DFT results

Calculations on orthorhombic Si2GeO6 [C222] with PET-OMat-S (machine-learned potential) yield a volume of 14.9 Å³/atom.